Compound  Symmetry  Case  Method  Remark  Fermi level above EV at which the stable charge state changes between +2 and +1, with -2% biaxial strain in the (001) plane [eV]
wurtzite zinc oxide  P63mc  Se-on-O substitution (Se_{O}), in its lowest form at each charge  DFT-HSE06  not checked against measurements  0.124